formula  space group  case  theory  remark  static relative permittivity
barium hexafluorotitanate  R-3m  -  r2SCAN+D3(BJ)  -  10
BeZn4SeTe4  Imm2  -  DFT (PBEsol)  -  11
YAl3O6  R3  -  DFT (PBEsol)  -  14
Mg6TiO8  Fm-3m  -  DFT (r2SCAN)  -  12
BAl4Sb5  I-4  -  DFT (PBEsol)  -  14
Sr4ZrPb3O12  P-1  -1.6% biaxial strain in the (010) plane  DFT (PBEsol)  -  22
lithium phosphate  I-42m  -  DFT (r2SCAN)  -  5
Ca2NI  P63/mmc  (10-10) biaxial strain, ε = +2%  DFT (PBEsol)  -  16
Rb2GeCl5Br  I4mm  -  DFT (PBEsol)  -  7
strontium peroxide  Cmcm  uniaxially strained by -2% along [100]  r2SCAN+D4  -  6
NaLiSn2F6  R3  -  DFT (r2SCAN)  doubtful  7
Cd4MgTe5  I-4m2  -  DFT (PBEsol)  doubtful  11
InAl2Ga3N6  P1  -  r2SCAN+D3(BJ)  -  10
RbHg2InSe4  I222  -  DFT (PBEsol)  -  10
Cs2Li2PtO4  C2/m  -  DFT (r2SCAN)  doubtful  13
RbAlAsH  P3m1  -  DFT (PBEsol)  -  10